## Cr2Mo2TaVW2 (space group P-4m2, no. 115)
r2SCAN+rVV10 results
remark: doubtful: it includes the strain energy of another functional's geometry
enthalpy of mixing ΔH_mix from the P-4m2 end members TaVW4Mo2 and TaVCr4Mo2: 39.54 meV atom⁻¹